[r²SCAN] Al₃Ga₂AgTi₂ (Pmmm): density = 5.63 g/cm³, cohesive energy = 3.94 eV/atom, states at Fermi level = 0.348 per eV per atom
[r2SCAN+rVV10] Cs2MgHg2S4 (Ibam): energy of formation = -1.06 eV per atom
[HSE] SnCaF₆ (P3̄1c): theoretical least direct gap = 8.07 eV
[r2SCAN+rVV10] Pt₃OsSb₃As₃Te₂ (R3): net moment = 0.00 μB per atom